Simulation summary

compound & system & method & remark & 0 K thermochemical limit for the reaction [eV] \\
\hline
gas-phase dissociative ionization e⁻ + Se(vinyl)2 → Se(vinyl) + C2H3⁺ + 2 e⁻ & - & ωB97M-V//ωB97X-D3(BJ) & not checked against measurements & 11.44 \\
gas-phase electron-impact dissociative ionization e + MoCl$_{3}$Br$_{2}$ → MoCl$_{2}$Br$_{2}$⁺ + Cl + 2e & - & ωB97M-V//ωB97X-D3(BJ) & not checked against measurements & 10.47 \\
gas-phase electron-impact dissociative ionization e + BFI$_{2}$ → BFI⁺ + I + 2e & - & CCSD(T)//ωB97X-D3(BJ) & not checked against measurements & 10.72 \\
the gas-phase dissociative electron attachment e⁻ + Hf(SiH3)(OMe)3 → Hf(SiH3)(OMe)2⁻ + OCH3 & - & B2GP-PLYP-D3(BJ)//ωB97X-D3(BJ) & not checked against measurements & 4.95 \\
gas-phase dissociative ionization e⁻ + InH3(NCMe) → InH2(NCMe) + H⁺ + 2 e⁻ & NCMe: acetonitrile & r2SCAN-D4//ωB97X-D3(BJ) & not checked against measurements & 16.62 \\
the gas-phase dissociative ionization e⁻ + PtMe3 → PtMe2 + CH3⁺ + 2 e⁻ & - & PBE0-D3(BJ)//ωB97X-D3(BJ) & not checked against measurements & 11.30 \\
gas-phase dissociative ionization e⁻ + InMe2I → InMeI⁺ + CH3 + 2 e⁻ & - & B2GP-PLYP-D3(BJ)//ωB97X-D3(BJ) & not checked against measurements & 9.15 \\
the gas-phase dissociative electron attachment e⁻ + Ru(C4H6)(CO)2 → Ru(C4H6)(CO)⁻ + CO & ligand: butadiene & ωB97M-V//ωB97X-D3(BJ) & not checked against measurements & 0.91 \\